Calculated properties

ωB97M-V without VV10//ωB97X-D3(BJ) gives gaseous Se(NHMe)2 (name: bis(methylamido)selenium) an electric dipole moment of 2.37 D.

PBE0-D3(BJ) gives gaseous Cu(hfac)(SMe2) (hfac: hexafluoroacetylacetonato) a molecular dipole moment of 6.68 D, a HOMO energy, E_HOMO of -6.56 eV, a calculated H-L gap of 4.51 eV, a zero-point vibrational energy (ZPVE) of 379.5 kJ mol⁻¹, an absolute entropy at 298 K (standard state) of 607 J/(mol K) and a strongest IR band position (harmonic) of 1189 cm-1.

scalar-relativistic r2SCAN predicts that a single gas-phase pair of neutral V and Bi atoms (for the lowest state found, signed by the polarity of the bismuth end) has a permanent dipole moment (PDM) at R = 2.2 Å of -3.48 D and a permanent dipole moment (PDM) at R = 2.4 Å of -3.62 D.

ωB97M-V without VV10//ωB97X-D3(BJ) predicts that gaseous GeMe3(CH2Ph) (name: (benzyl)trimethylgermane) has an electric dipole moment of 0.65 D.